Calculated properties

compound & symmetry & method & energy of formation [eV/atom] \\
\hline
LaAgMgAl4 & P4/mmm & GGA-PBEsol & -0.18 \\
InGa2PAs2 & I-4m2, No. 119 & PET-OMat-S (machine-learned potential) & -0.29 \\
TaTi4Al5 & P4/mmm, No. 123 & r²SCAN & -0.42 \\
Ti3W5 & Pmm2, No. 25 & r²SCAN & 0.07 \\
wurtzite-derived Mg2SbN3 & Cmc21, No. 36 & PET-MAD-S 1.6 (machine-learned potential) & -0.55 \\
Y2Sc2Si2N & I4/mmm & PET-OMat-S (machine-learned potential) & -1.12 \\
CdGaAlSeS2Te & P1, No. 1 & PET-OMat-S+D3(BJ) (machine-learned potential) & -0.70 \\
Sc3Te & Cmcm, No. 63 & r²SCAN & -0.69 \\